Calculated properties

Compound  Symmetry  Case  Theory  Remark  Result  measured
FePd (iron palladium)  I4$_1$/amd  double counting: fixed, bands: pbesol, kelvin: 600  PBEsol+DMFT at 600 K with a fixed double counting  -  proportion of states on the magnetic ions at the poorer edge of the DMFT band gap, defined as 0 if the gap is absent or set by a broad band 0.00 %; mean long-time local moment on iron in dynamical mean-field theory 2.75 μ_B  -
IrOsTa  Imm2  -  DFT (r2SCAN)  -  V/N 15.3 Å³ per atom  -
CrGaGeS$_5$  P1  -  r²SCAN+rVV10  -  computed bandgap energy 1.30 eV  -
Fe3GaO6  Pna21  -  r²SCAN+U  -  net magnetization 0.50 μ_B/atom  -
Sc$_3$Ge$_2$  I4/mcm  -  DFT (r2SCAN)  the magnetic order is undecided  net magnetization 0.19 μ_B/atom  -
YBaGe$_2$  P4/mmm  -  DFT (r2SCAN)  the magnetic order is undecided  largest atomic magnetic moment 0.17 μ_B; volume magnetization μ$_{0M}$ 0.00 T; unsigned degree of spin polarisation at E$_F$ 0.00 %; lowest energy among non-FM spin configurations, referenced to FM -2 meV per magnetic atom  -
Al$_3$ZnO$_5$  P2$_1$/m  -  DFT (r2SCAN)  -  computed bandgap energy 0.00 eV  -
Co$_3$MnV$_2$  P$\bar{3}$m1  -  r²SCAN+rVV10  -  largest atomic magnetic moment 3.31 μ_B; volume magnetization μ$_{0M}$ 1.29 T; unsigned degree of spin polarisation at E$_F$ 79 %; lowest energy among non-FM spin configurations, referenced to FM 55 meV per magnetic atom  -
Co$_3$Ce$_2$P$_2$N$_2$  P4/nmm  -  r²SCAN+rVV10  the magnetic order is undecided  net magnetization 0.34 μ_B/atom  -
Ta15MnC16  Im-3m  -  DFT (r2SCAN)  -  largest atomic magnetic moment 3.42 μ_B; volume magnetization μ$_{0M}$ 0.00 T; unsigned degree of spin polarisation at E$_F$ 0.00 %; lowest energy among non-FM spin configurations, referenced to FM -14 meV per magnetic atom  -
Al$_2$Zr$_5$C$_3$  R$\bar{3}$m  -  DFT (r2SCAN)  -  bulk modulus B$_0$ 142 GPa  -
CuPtMn  Pmm2  -  DFT (r2SCAN)  -  D$_{calc}$ 12.69 g/cc; energy above the lowest-energy combination of other phases 35 meV per atom; cohesion energy 4.74 eV per atom; density of states at the Fermi level 0.14 per eV per atom  -
Sc$_4$FeMn$_3$Cu$_4$Lu$_4$O$_{20}$  P1  -  r²SCAN+U  -  largest atomic magnetic moment 3.84 μ_B; volume magnetization μ$_{0M}$ 0.00 T; lowest energy among non-FM spin configurations, referenced to FM -109 meV per magnetic atom  -
CuMoO4  C2/c  -  r²SCAN+U  -  largest atomic magnetic moment 0.73 μ_B; volume magnetization μ$_{0M}$ 0.00 T; lowest energy among non-FM spin configurations, referenced to FM -8 meV per magnetic atom  -
SrNaP(101) surface  P4/nmm  -  r²SCAN+rVV10  -  surface energy γ 0.74 J m⁻²  -
Pd9Pb  Cmmm  compare: mixture  LDA against the same mixture relaxed again  -  LDA decomposition energy (compound minus competing-phase mixture) 17 meV per atom  -
AlCo$_2$Mn$_5$  P4/nmm  -  DFT (r2SCAN)  -  largest atomic magnetic moment 3.48 μ_B; volume magnetization μ$_{0M}$ 0.41 T; unsigned degree of spin polarisation at E$_F$ 28 %; lowest energy among non-FM spin configurations, referenced to FM -149 meV per magnetic atom  -
eta-Fe$_5$Si$_3$  -  -  PBEsol+DMFT at 600 K with a fixed double counting, paramagnetic  -  energy gap from paramagnetic DMFT 0.0 eV; DMFT quasiparticle mass enhancement m*/m$_b$ 2.66; electronic specific heat coefficient γ per formula unit from dynamical mean-field theory 110.5 mJ/(mol K²); largest equal-time local moment ⟨m_z²⟩^(1/2) from dynamical mean-field theory (DMFT) 2.02 μ_B; max. long-lived local moment m$_z$ (DMFT, PM phase) 1.13 μ_B  band gap 0 eV (metallic, no gap)
Pb$_2$Sr$_4$Ba$_2$NF  Cmmm  -  r²SCAN+rVV10  -  formation energy from the elements -1.29 eV per atom  -
Y2(CN2)3  R-3c  -  DFT (r2SCAN)  -  V/N 16.2 Å³ per atom  -
Bi2Sn2O5  P21/c  -  r²SCAN+rVV10  -  V/N 15.9 Å³ per atom  -
BeB$_4$O$_8$H$_2$(100) surface  P2$_1$  -  DFT (r2SCAN)  -  surface energy γ 0.47 J m⁻²  -
NiGe(BO3)2  R-3  -  r²SCAN+U  the magnetic order is undecided  largest atomic magnetic moment 1.74 μ_B; volume magnetization μ$_{0M}$ 0.27 T; lowest energy among non-FM spin configurations, referenced to FM 0.0 meV per magnetic atom  -
Ti$_2$CrN$_3$  Immm  -  DFT (PBEsol)  -  shear modulus μ 180 GPa; Young's modulus (Y) 448 GPa  -